Simulation summary

Compound	Case	Method	Remark	Initial-state total energy relative to the neutral site and atomic H in vacuum [eV]	Transition-state energy relative to the neutral site plus a free H atom [eV]	E_FS relative to neutral site + free H atom [eV]
regular Si-O bond near the interface of crystalline monoclinic HfO2(001) on amorphous SiO2	0.6 Å into the amorphous SiO2 from interface 1, total charge 0, reaction: Si-O + a free H atom → Si• + H-O	RPBE	one path at one site in one model; the bonds that change differ from those named; not checked against measurements	0.09	0.77	-0.06